Calculated properties

Within DFT-LDA, tetragonal PtW2 (space group I4/mcm, #140) is found to have a density of states within about 0.2 eV of the Fermi level of 0.645 states/eV per atom.
cubic AuCu4In (space group F-43m, #216) was studied in r2SCAN meta-GGA, where its volume equals 14.0 Å³/atom.
Ni2CuSi (space group I4/mmm) was studied in r2SCAN meta-GGA, where its volume equals 10.7 Å³/atom.
Within rVV10, monoclinic PdS4Sn (space group C2/m, #12) is found to have a formation energy of -0.41 eV/atom.
Zr2Ir3Cd2 (space group R-3m) (+2.4% uniaxial strain along [1-100], other dimensions held) was studied in PET-OMat-S (machine-learned potential), where its energy relative to the unstrained cell equals 6.962 meV/atom and its uniaxial stress, positive in tension equals 4.662 GPa.
monoclinic Ga2S2Te (space group Cc, #9) (+3% axial strain along [100] at fixed cross-section) was studied in GW (G₀W₀@PBEsol), where its calculated band gap equals 2.75 eV.
Ta2Ti2CN (space group P3m1) was studied in r²SCAN+SOC, where its formation energy equals -1.00 eV/atom.
Eu2Fe4AsP3 (space group Amm2) was studied in DFT (PBEsol), where its net magnetic moment equals 1.37 μB/atom.